We ran r2SCAN on a neutral Mo interstitial in Ra2MgMoO6 (Fm-3m) (30-atom cell) and found that its maximum atomic displacement in the host lattice is 0.432 Å.

When Fe3N2 (001) (Pnma) (16.5-Å-thick slab) is calculated with HSE06, the theoretical energy band gap is 0.0 eV.